{"compound": "AlIn2AsSb2", "space_group": "P3m1, no. 156", "system": "biaxially strained by -0.8% in the (0001) plane", "method": "DFT-PBEsol", "strain normal to the (0001) plane [%]": 0.494}